{"compound": "silicon diselenide", "space_group": "Ibam, no. 72", "system": "under 4 GPa pressure", "method": "rev-vdW-DF2", "median energy of optical excitations [eV]": 5.229}